compound & case & method & remark & result \\
\hline
SiF₄ on freestanding 1L-MoS₂ & non-dissociative adsorption, θ = 0.72 nm⁻² & rev-vdW-DF2//r2SCAN+rVV10 & not checked against measurements & Ead (negative values indicate attraction to the surface) -0.20 eV \\
isolated H adatom on an unsupported hBN monolayer & - & r2SCAN+rVV10 + spin-orbit coupling & the conduction band edge is a weakly bound state; such values missed their lab check & (+1/0) charge transition level below the CBM 3.23 eV; (0/-1) charge transition level below the CBM 2.82 eV \\